First-principles data

Within r2SCAN, the (110) surface of RbBaHgBi (F-43m) (8.9 Å film) is found to have a surface energy of 0.34 J/m2. Within r2SCAN, the (10-11) surface of NaMnCl3 (R-3) (16.2 Å film) is found to have a surface energy of 0.30 J/m2. Within HSE06, the CaY₂Ru(110) surface (P4/mmm) (12.0-Å-thick slab) (remark: doubtful: it includes the strain energy of another functional's geometry) is found to have a surface energy of 1.01 J/m2. the ordered Hg₀.₅Zn₀.₅S(11-20) surface (R3m) (7.9-Å-thick slab) was studied in Stillinger-Weber (force field), where its surface energy equals 0.87 J/m2. The (110) surface of NiAgAl2 (P4/mmm) (12.3 Å film) was studied in HSE06 (remark: doubtful: it includes the strain energy of another functional's geometry), where its surface energy equals 1.26 J/m2. The (110) surface of ZrPd2In (P4/mmm) (9.6 Å film) was studied in HSE06 (remark: doubtful: it includes the strain energy of another functional's geometry), where its surface energy equals 1.12 J/m2. the Fe₃N₂(100) surface (Pnma) (8.5-Å-thick slab) was studied in PET-OMat-S (machine-learned potential), where its surface energy equals 1.18 J/m2. the La₆RuSn₂(10-10) surface (P-62m) (21.8-Å-thick slab) was studied in HSE06 (remark: doubtful: it includes the strain energy of another functional's geometry), where its surface energy equals 0.84 J/m2. Within vdW-DF3-opt1, the (100) surface of Pd2CuIn (I4/mmm) (4.1 Å film) (remark: doubtful: it includes the strain energy of another functional's geometry) is found to have a surface energy of 1.58 J/m2. Within r2SCAN-L, the AuCu₂SiS₄(100) surface (I-42m) (13.4-Å-thick slab) (remark: doubtful: it includes the strain energy of another functional's geometry) is found to have a surface energy of 0.47 J/m2. Within r2SCAN, the (10-10) facet of CaO (calcium oxide) (P6₃/mmc) (10.3-Å-thick slab) is found to have a surface energy of 0.84 J/m2. As measured, CaO (Fm-3m) has a mean surface energy of 1.31 J/m² (296 K, total surface energy, heat of solution). The (100) surface of SrCuNiP2 (I-4m2) (12.0 Å film) was studied in rMS-RPBEl (remark: doubtful: it includes the strain energy of another functional's geometry), where its surface energy equals 0.89 J/m2. The (110) surface of SrScCuSSe2 (Cmcm) (11.2 Å film) was studied in PET-MAD-S 1.6 (machine-learned potential), where its surface energy equals 0.69 J/m2. Within WC, the RuCuGa₂(110) surface (P4/mmm) (6.6-Å-thick slab) (remark: doubtful: it includes the strain energy of another functional's geometry) is found to have a surface energy of 1.39 J/m2. Within r2SCAN, the CaSc₄Zn₅(110) surface (P4/mmm) (4.7-Å-thick slab) is found to have a surface energy of 1.28 J/m2. Within PBEsol, the (001) facet of Rh (rhodium) (9.4-Å-thick slab) is found to have a surface energy of 2.77 J/m2. Within HSE06, the YbPb(101) surface (P4/mmm) (5.5-Å-thick slab) (remark: doubtful: it includes the strain energy of another functional's geometry) is found to have a surface energy of 0.54 J/m2. the Hf₃CSb(100) surface (Cmcm) (5.2-Å-thick slab) was studied in r2SCAN, where its surface energy equals 2.19 J/m2. the Sr₄Au₂N(100) surface (I4/mmm) (7.6-Å-thick slab) was studied in r2SCAN, where its surface energy equals 0.51 J/m2. Within HSEsol, the (100) surface of Cu2GeS2Te (Imm2) (3.9 Å film) (remark: doubtful: it includes the strain energy of another functional's geometry) is found to have a surface energy of 0.34 J/m2. Within LDA (VWN), the (010) surface of MgZn4O5 (Immm) (8.5 Å film) (remark: doubtful: it includes the strain energy of another functional's geometry) is found to have a surface energy of 1.03 J/m2. Within PBEsol, the (111) surface of K2Po (Fm-3m) (9.6 Å film) is found to have a surface energy of 0.14 J/m2. the delafossite silver aluminate(10-10) surface (R-3m) (6.7-Å-thick slab) was studied in r2SCAN, where its surface energy equals 2.65 J/m2. the K₂MgCoH₆(11-20) surface (P-3m1) (5.7-Å-thick slab) was studied in HSE06 (remark: doubtful: it includes the strain energy of another functional's geometry), where its surface energy equals 0.18 J/m2.